Calculated properties

Crystal  Theory  Remark  Substitutional carbon energy relative to the most stable carbon state there [eV]  Interstitial carbon energy relative to the most stable carbon state there [eV]
diffusion of C along the boundary of a Σ7 (321)[-111] symmetric tilt bicrystal of fcc Au  RPBE  the same calculation in r2SCAN missed its lab check  0.28  0.00